crystal & symmetry & theory & bulk modulus K [GPa] & experiment \\
\hline
CoNi2OsRhPt4 & I4mm & r²SCAN & 255 & - \\
Mg2ZnO3 & P-3m1 & r²SCAN & 175 & - \\
Sc2ZrGa & P4/mmm & r²SCAN & 74 & - \\
PbTi2O6 & C2/m & r²SCAN & 160 & - \\
TaNbN2 & P63mc & r²SCAN & 346 & - \\
defect chalcopyrite ZnAl2Se4 & - & r2SCAN+rVV10 & 47 & bulk modulus 43.7 GPa (defect chalcopyrite, second-order Birch-Murnaghan fit, high-pressure X-ray diffraction) \\
Sr9O8S & P-3m1 & r²SCAN & 86 & - \\
EuTa7O19 & P-6c2 & r²SCAN & 198 & - \\